DFT results

A neutral Ti-site vacancy (V(Ti)) (next to 3 C and 3 N) in Ti4C3N (R-3m) (32-atom simulation cell, with respect to the elemental phases) was studied in MACE-MPA-0 (machine-learned potential), where its formation energy E_f equals 6.4 eV.

CdCl2 (cadmium dichloride) (R-3m) was studied in PBE+D3(BJ), where its formation energy from the elements equals -1.2 eV atom⁻¹. As measured, it has a formation enthalpy of -93.6 kcal/mol (CdCl2 type, 298 K).

A substitutional I impurity at the S site (I(S)) (site 3 of 4) in W2NbS4Se2 (Cm) (1-in-12 replacement) was studied in r2SCAN+D3(BJ), where its density of states within about 0.4 eV of the Fermi energy equals 0.217 states/eV per atom.

The (111) surface plane of cuprite red copper oxide (film thickness 7.5 Å) was studied in PBE+U, where its specific surface energy equals 0.9 J/m².